B2GP-PLYP-D3(BJ)//ωB97X-D3(BJ) gives the gas-phase dissociative electron attachment e⁻ + C4F10 → n-C4F9 + F⁻ (parent molecule: decafluorobutane) (remark: not checked against measurements) a 0 K thermochemical limit for the reaction of 1.81 eV.
rev-vdW-DF2 gives the reaction HCl* → Cl* + H* on Ru(0001) precovered with 7.9 Cl per nm² (1.02 nm² cell) (remark: not checked against measurements) a reaction energy with each species adsorbed separately of -0.19 eV.
r2SCAN+rVV10 predicts that Sc:Hf0.5Zr0.5O2 in the non-polar Pbcn phase, with Sc on 6.25% of cation sites and compensating V_O on 1.56% of O sites (-2% biaxial strain relative to the polar phase's (001) plane, lowest-energy orientation for this phase, one Hf15Zr15Sc2O63 SQS cell) has an effective coordination number of Sc of 5.4, an average bond distance of Sc to its bonded neighbors of 2.069 Å, an effective coordination number of Hf of 5.7, an average bond distance of Hf to its bonded neighbors of 2.068 Å, an effective coordination number of Zr of 5.7 and an average bond distance of Zr to its bonded neighbors of 2.088 Å.
PBEsol ΔSCF on HSE06 geometries predicts that an O atom (bonded to 2 Si at 1.62 to 1.63 Å with an angle of 148°; 4.8 Å into the amorphous SiO2 from the interface) in a stack of SiO2 on the (001) surface of relaxed Si0.5Ge0.5 (remark: atoms' shifts narrowly missed their lab check; one small model of the interface; the alloy is an ordered stand-in) has a ΔBE(O 1s) vs. the amorphous SiO2 interior mean of 0.03 eV, an initial-state (IS) term of the O 1s core-level shift (CLS) with the mean line inside the amorphous SiO2 taken as zero of 0.16 eV and a final-state part of the O 1s CLS (vs. a-SiO2 interior mean) of -0.13 eV.
optB88-vdW//r2SCAN+rVV10 gives the reaction O-H* + Hf(NMe2)4 → O-Hf(NMe2)3* + HNMe2 (Hf(NMe2)4 = tetrakis(dimethylamido)hafnium) at a full inhibitor layer of (dimethylamino)trimethylsilane (bound by SiMe3(NMe2) + H* → SiC3H9* + C2H7N; 3.9 per nm²), less one molecule per cell, on amorphous Ta2O5 surface bearing 4.7 OH groups per nm² (1.27 nm² of surface per supercell) (remark: not checked against measurements; an unconfirmed saddle; one patch of a glass that a learned potential made; the slab has a lower form) a saddle-point energy relative to the isolated reactants of -0.71 eV and an energy barrier with respect to the adsorbed state of 0.17 eV.
rev-vdW-DF2//r2SCAN+rVV10 gives trichloro(propyl)silane adsorbed on clean TiN(100) surface (1.16 nm² of surface per supercell) (remark: not checked against measurements) a molecular ΔE_ads (negative for binding) of -1.63 eV.
harmonic transition-state theory on optB88-vdW//rev-vdW-DF2 gives Ta(HF)NF3* dissociation into TaNF3* + HF* on the nitrogen-terminated (10-11) surface of ε-TaN (remark: the same calculation in rev-vdW-DF2 missed its lab check on barriers; freeing the products takes more than this barrier; only an estimate, as no saddle converged; a reactant or product has no intact minimum; further bonds break past the saddle) a 200 °C forward rate constant, log10(k/s⁻¹) of 12.6, a 300 °C forward rate constant, log10(k/s⁻¹) of 12.5 and a 400 °C forward rate constant, log10(k/s⁻¹) of 12.5.
ωB97M-V//ωB97X-D3(BJ) predicts that the gas-phase ion-pair dissociation e⁻ + HNiPr2 → (CH3)2CHNHCH(CH2)CH3⁺ (rearranged) + H⁻ + e⁻ (parent molecule: diisopropylamine) (remark: not checked against measurements) has a 0 K thermochemical limit for the reaction of 7.80 eV.
DFT (r2SCAN) gives a Si dangling bond (backed by two Ge and one Si) with added SH near the interface of HfO2/SiO2 on Si0.75Ge0.25(001) strained to Si (0.6 Å into the Si0.75Ge0.25 from interface 4, the lower (001) face of Si0.75Ge0.25 against SiO2) (remark: one site in one model; the site was built around H, so may be tight; a lower structure may be missing; not checked against measurements) a binding energy with respect to a gas-phase SH radical, positive when bound, with charge q = 0 before and after of 2.32 eV, a binding energy (positive if bound) relative to a free SH radical (Fermi level at the VBM of Si0.75Ge0.25) of 2.32 eV, a binding energy (positive if bound) relative to a free SH radical (Fermi level at mid-gap of Si0.75Ge0.25) of 2.31 eV and a binding energy (positive if bound) relative to a free SH radical (Fermi level at the CBM of Si0.75Ge0.25) of 2.03 eV.
DFT (r2SCAN) predicts that an O-for-C substitution adjacent to a B-for-C substitution in 4H-silicon carbide [P63mc] (4H polytype, charge +1, Cs symmetry, atom: the defect's O, with 4 Si as neighbours) has an Einstein frequency along the stiffest axis (all other atoms fixed) of 442 cm⁻¹, an Einstein wavenumber along the intermediate principal axis (all other atoms fixed) of 415 cm⁻¹ and a single-atom vibrational frequency in the softest direction with all other atoms frozen of 363 cm⁻¹.
scalar-relativistic r2SCAN predicts that an isolated system of one neutral antimony atom and one neutral hafnium atom (lowest-energy electronic state found) has an energy of the HOMO with the atoms 0.4 Å apart of -4.42 eV, an energy of the HOMO with the atoms 0.45 Å apart of -4.74 eV, an energy of the HOMO with the atoms 0.5 Å apart of -4.67 eV, an energy of the HOMO with the atoms 0.6 Å apart of -4.78 eV, an energy of the HOMO with the atoms 0.7 Å apart of -4.67 eV and an energy of the HOMO with the atoms 0.8 Å apart of -4.62 eV.
DFT (r2SCAN) predicts that a Si vacancy with added H near the interface of SiO2 on the polar faces of 4H-SiC (3.2 Å into the 4H-SiC from its (0001) silicon-face interface with SiO2 (interface 1)) (remark: one site in one model; a metastable level in HSE06; the defect moves or rebonds away from this site; a broken-symmetry spin state; the same calculation in HSE06 missed its lab check) has an E_t − E_v (+1/0), 4H-SiC of 0.70 eV.